Simulation summary

We ran optB88-vdW//rev-vdW-DF2 on the reaction cyclo[CH2CH2CH2CH2CH]* → cyclo[CH2CH2CH2CHCH]* + H* on Ru(10-15) (remark: the same calculation in rev-vdW-DF2 missed its lab check) and found that its activation energy (E_a) relative to the adsorbed reactant state is 0.09 eV.